KEuPdO3 [C2/m]; r2SCAN; EFG Vzz (K): -1.17 ×10²¹ V/m²; asymmetry parameter of the electric field gradient at K: 0.29; abs(CQ) for K: 1.71 MHz; highest nuclear quadrupole resonance frequency of potassium: 0.867 MHz
Li2B2S5 [Cmcm]; r2SCAN shifted to the HSE06 gap; direct-transition absorption onset at α = 1 × 10⁴ cm⁻¹: 3.62 eV; theoretical absorption onset energy minus bandgap: 0.20 eV; direct-transition absorption onset at α = 10 × 10⁴ cm⁻¹: 4.20 eV; α at 589 nm (direct transitions only): 0.00 per μm; maximum theoretical PV efficiency for a 0.5-micrometer-thick absorber (direct absorption only): 0.8 %
AgAl(SeO3)2 [Pna21]; r2SCAN; V/N: 13.3 Å³ per atom
MgCoRhGa [F-43m]; r2SCAN; mean net atomic charge of Mg from Bader analysis: 1.59 e; mean net atomic charge of Co from Bader analysis: -0.38 e; mean net atomic charge of Rh from Bader analysis: -1.38 e; mean net atomic charge of Ga from Bader analysis: 0.17 e
Ag4Y3Si4 [Immm]; r2SCAN; unscreened intraband plasma energy: 3.41 eV; smallest eigenvalue of the unscreened plasma frequency tensor: 2.45 eV; lowest-energy plasmon: 13.90 eV; fraction of incident sunlight absorbed by an opaque specimen: 49 %; visible light transmittance of a 10 nm film: 39 %; width of the hyperbolic region: 0.00 eV
C10H12N2O5 [P21]; r2SCAN+rVV10; electron effective mass along b: 2.7 m₀
SrRa2TeO6 [Fm-3m]; r2SCAN; CBM effective mass: 0.39 m₀
CoGaAlO4 [P4122]; r2SCAN+U shifted to the HSE06 gap; static index of refraction (electronic only): 1.85; electronic dielectric constant: 3.43; refractive index n (λ = 589 nm): 1.88; long-wavelength Δn: 0.000; birefringence at a wavelength of 589 nm: 0.000; constringence: 45
IrNiMgSc [F-43m]; r2SCAN; Ni spin moment magnitude (with SOC): 0.37 μ_B; total ms (with SOC): 0.16 μB per formula unit
Zr6ZnAl [P4/mmm]; r2SCAN; mean net atomic charge of Zr from Bader analysis: 0.44 e; mean net atomic charge of Zn from Bader analysis: -1.36 e; mean net atomic charge of Al from Bader analysis: -1.29 e
BiY3Se [Pnma]; r2SCAN+rVV10; 4d orbital population per Y atom (occupied states): 2.2; mean energy of the filled yttrium 4d states measured from the Fermi level: -2.13 eV; 6s orbital population per Bi atom (occupied states): 1.6; mean energy of the filled bismuth 6s states measured from the Fermi level: -11.34 eV; 6p orbital population per Bi atom (occupied states): 3.8; mean energy of the filled bismuth 6p states measured from the Fermi level: -2.97 eV
IrLaC2 [Amm2]; r2SCAN; 2p orbital population per C atom (occupied states): 3.1; mean energy of the filled carbon 2p states measured from the Fermi level: -5.22 eV